Calculated properties

formula	space group	case	method	remark	result
ordered MgTe0.25Se0.5S0.25	P-4m2, tetragonal	electrons	HSE06 + spin-orbit coupling	-	maximum power factor divided by relaxation time at 600 K 5.3 ×10¹⁰ W/(m K² s)
Sr3Lu2O6	I4/mmm	holes	HSE06 + spin-orbit coupling	-	maximum power factor divided by relaxation time at 300 K 18 ×10¹⁰ W/(m K² s); maximum power factor divided by relaxation time at 600 K 47 ×10¹⁰ W/(m K² s)
Ba5Hf4S13	I4/mmm, tetragonal	electrons	r2SCAN + spin-orbit coupling	The undoped crystal's own electrons and holes change the coefficient by 10 μV/K or more up to 10¹⁸ per cm³ at 900 K, and the second set's often at heavier doping and lower temperature too. Those values hang on the gap, and on giving electrons and holes the same relaxation time. r2SCAN usually makes a gap too narrow. HSE06 gives these bands a gap of 1.37 eV	maximum power factor divided by relaxation time at 300 K 5.0 ×10¹⁰ W/(m K² s); maximum power factor divided by relaxation time at 600 K 11 ×10¹⁰ W/(m K² s); maximum power factor divided by relaxation time at 900 K 20 ×10¹⁰ W/(m K² s)
vacancy-ordered double perovskite Cs2PtI6	-	holes	HSE06 + spin-orbit coupling	-	maximum power factor divided by relaxation time at 300 K 17 ×10¹⁰ W/(m K² s); maximum power factor divided by relaxation time at 600 K 42 ×10¹⁰ W/(m K² s); maximum power factor divided by relaxation time at 900 K 55 ×10¹⁰ W/(m K² s)
YP5	P21/m, monoclinic	electrons	HSE06 + spin-orbit coupling	-	(S²σ/τ)_max at T = 600 K subject to abs(S) ≥ 100 μV/K 10 ×10¹⁰ W/(m K² s); (S²σ/τ)_max at T = 900 K subject to abs(S) ≥ 100 μV/K 20 ×10¹⁰ W/(m K² s)
Ba3HfF10	Cmcm, orthorhombic	holes	r2SCAN + spin-orbit coupling	The holes are so heavy that they may hop rather than move in bands, which the calculation assumes	maximum power factor divided by relaxation time at 300 K 4.9 ×10¹⁰ W/(m K² s); maximum power factor divided by relaxation time at 600 K 4.9 ×10¹⁰ W/(m K² s); maximum power factor divided by relaxation time at 900 K 4.6 ×10¹⁰ W/(m K² s)
LaHO	P4/nmm, tetragonal	electrons	r2SCAN + spin-orbit coupling	-	(S²σ/τ)_max at T = 600 K subject to abs(S) ≥ 100 μV/K 13 ×10¹⁰ W/(m K² s)
Sr2CaTe3	P-3m1, trigonal	holes	r2SCAN + spin-orbit coupling	-	maximum power factor divided by relaxation time at 900 K 23 ×10¹⁰ W/(m K² s)
KBaPO4	Pnma, orthorhombic	holes	HSE06 + spin-orbit coupling	The holes are so heavy that they may hop rather than move in bands, which the calculation assumes	maximum power factor divided by relaxation time at 900 K 17 ×10¹⁰ W/(m K² s)
HfSiSe	P4/nmm, tetragonal	holes	HSE06 + spin-orbit coupling	-	maximum power factor divided by relaxation time at 900 K 2.9 ×10¹⁰ W/(m K² s)
YPtGe2	Immm, orthorhombic	holes	r2SCAN + spin-orbit coupling	The undoped crystal's own electrons and holes change the coefficient by 10 μV/K or more up to 10²¹ per cm³ at 300 K, up to 10²¹ at 600 K and up to 10²¹ at 900 K, and the second set's often at heavier doping and lower temperature too. Those values hang on the overlap, and on giving electrons and holes the same relaxation time. HSE06 gives these bands no gap	maximum power factor divided by relaxation time at 900 K 2.3 ×10¹⁰ W/(m K² s)
SnAs4Se7	P-3m1, trigonal	electrons	HSE06 + spin-orbit coupling	-	maximum power factor divided by relaxation time at 900 K 51 ×10¹⁰ W/(m K² s)
Y4C7	P21/c, monoclinic	holes	HSE06 + spin-orbit coupling	-	maximum power factor divided by relaxation time at 300 K 5.9 ×10¹⁰ W/(m K² s); maximum power factor divided by relaxation time at 600 K 18 ×10¹⁰ W/(m K² s); maximum power factor divided by relaxation time at 900 K 31 ×10¹⁰ W/(m K² s)
Bi3InTe6	R3m, rhombohedral	electrons	r2SCAN + spin-orbit coupling	The undoped crystal's own electrons and holes change the coefficient by 10 μV/K or more up to 10¹⁹ per cm³ at 300 K, up to 10¹⁹ at 600 K and up to 10²⁰ at 900 K, and the second set's often at heavier doping and lower temperature too. Those values hang on the gap, and on giving electrons and holes the same relaxation time. r2SCAN usually makes a gap too narrow. HSE06 gives these bands a gap of 0.03 eV	(S²σ/τ)_max at T = 600 K subject to abs(S) ≥ 100 μV/K 17 ×10¹⁰ W/(m K² s)
alpha-AlAsO4	-	holes	HSE06 + spin-orbit coupling	The holes are so heavy that they may hop rather than move in bands, which the calculation assumes	maximum power factor divided by relaxation time at 900 K 16 ×10¹⁰ W/(m K² s)
layered perovskite La2Ti2O7	P21, monoclinic	holes	r2SCAN + spin-orbit coupling	The holes are so heavy that they may hop rather than move in bands, which the calculation assumes	maximum power factor divided by relaxation time at 600 K 6.1 ×10¹⁰ W/(m K² s); maximum power factor divided by relaxation time at 900 K 6.5 ×10¹⁰ W/(m K² s)
YAl3C3	P63/mmc, hexagonal	holes	r2SCAN + spin-orbit coupling	The undoped crystal's own electrons and holes change the coefficient by 10 μV/K or more up to 10¹⁸ per cm³ at 300 K, up to 10¹⁹ at 600 K and up to 10²⁰ at 900 K, and the second set's often at heavier doping and lower temperature too. Those values, of which some even have their sign reversed, hang on the gap, and on giving electrons and holes the same relaxation time. r2SCAN usually makes a gap too narrow. HSE06 gives these bands a gap of 0.60 eV	(S²σ/τ)_max at T = 300 K subject to abs(S) ≥ 100 μV/K 4.0 ×10¹⁰ W/(m K² s); (S²σ/τ)_max at T = 600 K subject to abs(S) ≥ 100 μV/K 12 ×10¹⁰ W/(m K² s); (S²σ/τ)_max at T = 900 K subject to abs(S) ≥ 100 μV/K 29 ×10¹⁰ W/(m K² s)
51R-SiC	-	electrons	HSE06 + spin-orbit coupling	-	(S²σ/τ)_max at T = 300 K subject to abs(S) ≥ 100 μV/K 4.7 ×10¹⁰ W/(m K² s); (S²σ/τ)_max at T = 600 K subject to abs(S) ≥ 100 μV/K 9.7 ×10¹⁰ W/(m K² s)
Sb2Se2S	R3m, rhombohedral	holes	HSE06 + spin-orbit coupling	-	(S²σ/τ)_max at T = 300 K subject to abs(S) ≥ 100 μV/K 23 ×10¹⁰ W/(m K² s)
Nd2O2(O2)	C2/m, monoclinic	electrons	HSE	-	maximum power factor divided by relaxation time at 600 K 24 ×10¹⁰ W/(m K² s); maximum power factor divided by relaxation time at 900 K 43 ×10¹⁰ W/(m K² s)
ScInO3	P63/mmc, hexagonal	holes	HSE06 + spin-orbit coupling	-	maximum power factor divided by relaxation time at 300 K 52 ×10¹⁰ W/(m K² s); maximum power factor divided by relaxation time at 600 K 81 ×10¹⁰ W/(m K² s); maximum power factor divided by relaxation time at 900 K 89 ×10¹⁰ W/(m K² s)
Ba2OTe	P4/nmm	holes	r2SCAN + spin-orbit coupling	-	(S²σ/τ)_max at T = 300 K subject to abs(S) ≥ 100 μV/K 12 ×10¹⁰ W/(m K² s)
BaTi6O13	P-1, triclinic	holes	r2SCAN + spin-orbit coupling	-	maximum power factor divided by relaxation time at 900 K 10 ×10¹⁰ W/(m K² s)
Ba4SrTe5	R-3m	electrons	HSE06 + spin-orbit coupling	-	(S²σ/τ)_max at T = 900 K subject to abs(S) ≥ 100 μV/K 39 ×10¹⁰ W/(m K² s)
ZnPdPt2O6	Cmmm, orthorhombic	electrons	HSE06 + spin-orbit coupling	-	maximum power factor divided by relaxation time at 300 K 15 ×10¹⁰ W/(m K² s); maximum power factor divided by relaxation time at 600 K 37 ×10¹⁰ W/(m K² s); maximum power factor divided by relaxation time at 900 K 52 ×10¹⁰ W/(m K² s)
Ta2NiS5	Cmcm	holes	r2SCAN + spin-orbit coupling	The undoped crystal's own electrons and holes change the coefficient by 10 μV/K or more up to 10²⁰ per cm³ at 300 K, up to 10²⁰ at 600 K and up to 10²¹ at 900 K, and the second set's often at heavier doping and lower temperature too. Those values, of which some even have their sign reversed, hang on the gap, and on giving electrons and holes the same relaxation time. r2SCAN usually makes a gap too narrow. HSE06 gives these bands a gap of 0.46 eV	maximum power factor divided by relaxation time at 900 K 2.8 ×10¹⁰ W/(m K² s)
ZrCuSiAs	P4/nmm	electrons	r2SCAN + spin-orbit coupling	The undoped crystal's own electrons and holes change the coefficient by 10 μV/K or more up to 10²¹ per cm³ at 300 K, up to 10²¹ at 600 K and up to 10²¹ at 900 K, and the second set's often at heavier doping and lower temperature too. Those values hang on the overlap, and on giving electrons and holes the same relaxation time. r2SCAN can close a real gap. HSE06 gives these bands no gap	maximum power factor divided by relaxation time at 600 K 3.9 ×10¹⁰ W/(m K² s)
LaPdP	P63/mmc, hexagonal	electrons	r2SCAN + spin-orbit coupling	The undoped crystal's own electrons and holes change the coefficient by 10 μV/K or more up to 10²¹ per cm³ at 300 K, up to 10²¹ at 600 K and up to 10²¹ at 900 K, and the second set's often at heavier doping and lower temperature too. Those values hang on the overlap, and on giving electrons and holes the same relaxation time. r2SCAN can close a real gap. HSE06 gives these bands no gap	maximum power factor divided by relaxation time at 300 K 0.59 ×10¹⁰ W/(m K² s)
BeS	P63mc, hexagonal	electrons	r2SCAN + spin-orbit coupling	-	maximum power factor divided by relaxation time at 300 K 8.7 ×10¹⁰ W/(m K² s); maximum power factor divided by relaxation time at 600 K 19 ×10¹⁰ W/(m K² s); maximum power factor divided by relaxation time at 900 K 29 ×10¹⁰ W/(m K² s)
Hf3Ir5B2	P4/mbm, tetragonal	electrons	HSE06 + spin-orbit coupling	-	maximum power factor divided by relaxation time at 600 K 0.079 ×10¹⁰ W/(m K² s); maximum power factor divided by relaxation time at 900 K 0.40 ×10¹⁰ W/(m K² s)
RbLu(SO4)2	P2/c	holes	HSE06 + spin-orbit coupling	The holes are so heavy that they may hop rather than move in bands, which the calculation assumes	maximum power factor divided by relaxation time at 600 K 7.9 ×10¹⁰ W/(m K² s); maximum power factor divided by relaxation time at 900 K 7.5 ×10¹⁰ W/(m K² s)
ordered SnTe0.2Se0.8	C2/m, monoclinic	holes	r2SCAN + spin-orbit coupling	The undoped crystal's own electrons and holes change the coefficient by 10 μV/K or more up to 10¹⁸ per cm³ at 300 K, up to 10¹⁹ at 600 K and up to 10²⁰ at 900 K, and the second set's often at heavier doping and lower temperature too. Those values, of which some even have their sign reversed, hang on the gap, and on giving electrons and holes the same relaxation time. r2SCAN usually makes a gap too narrow. HSE06 gives these bands a gap of 0.14 eV	(S²σ/τ)_max at T = 600 K subject to abs(S) ≥ 100 μV/K 67 ×10¹⁰ W/(m K² s)